Computed values

formula & space group & case & functional & remark & result \\
\hline
Zr5TaSb2 & C2/c & - & hybrid DFT (HSE06) & - & density of states within about 0.4 eV of the Fermi level 0.614 states/eV per atom \\
MgV2O4 & No. 141 & W(V) center, 1 in 8 & hybrid DFT (HSE06) & - & density of states within about 0.4 eV of the Fermi level 0.004 states/eV per atom; net spin moment of the cell 3 μB; largest spin moment on one atom 2.229 μB \\
La2AgIr3Ge4 & No. 21 & - & DFT (PBEsol) & - & density of states within about 0.4 eV of the Fermi level 0.596 states/eV per atom \\
TaPd2 & No. 71 & Ag(Pd) center, 1 in 18 & HISS & - & density of states within about 0.4 eV of the Fermi level 0.435 states/eV per atom \\
Fe2Co3Ni3 & P-4m2 & - & DFT (PBEsol) & - & density of states within about 0.4 eV of the Fermi level 0.929 states/eV per atom; spin polarisation near the Fermi level -37.06 %; largest spin moment on one atom 2.686 μB \\
AgIn & No. 191 & Li(Ag) center, 1 in 18 & SG4 & - & density of states within about 0.4 eV of the Fermi level 0.364 states/eV per atom \\
Sr2IrN2 & No. 139 & neutral v(Ir) center, 25-atom cell & hybrid DFT (HSE06) & - & density of states within about 0.4 eV of the Fermi level 0.332 states/eV per atom \\
Hf2ZrCo2Si3 & No. 63 & - & r2SCAN+SOC & - & density of states within about 0.4 eV of the Fermi level 0.680 states/eV per atom \\
Zr4GaPN2 & P-6m2 & neutral P vacancy, 32-atom cell & DFT (LDA) & - & density of states within about 0.4 eV of the Fermi level 0.363 states/eV per atom \\
TiTaFeCo & F-43m & neutral Ta vacancy, 32-atom cell & DFT (r2SCAN) & doubtful & density of states within about 0.4 eV of the Fermi level 0.558 states/eV per atom; spin polarisation near the Fermi level 50.95 %; net spin moment of the cell 11.66 μB; largest spin moment on one atom 1.416 μB \\
Hf2ZrN2 & No. 160 & - & DFT (r2SCAN) & - & density of states within about 0.4 eV of the Fermi level 0.570 states/eV per atom \\
Pt6Al3In5Si & No. 146 & - & DFT (r2SCAN) & - & density of states within about 0.4 eV of the Fermi level 0.212 states/eV per atom; shear modulus (Hill average) 46.34 GPa; Young's modulus (Hill average) 124.8 GPa; energy of mixing from Pt6In8Si and Pt6Al8Si in the R-3 structure 64.76 meV/atom; Poisson's ratio (Hill average) 0.346; longitudinal speed of sound in a polycrystal 4.195 km/s \\